According to DFT-LDA, a zirconium-on-vanadium substitution in 1T-vanadium diselenide (1 in 9) (remark: not the ground state; doubtful: it includes the strain energy of another functional's geometry) has a ΔE_sub of -1.99 eV.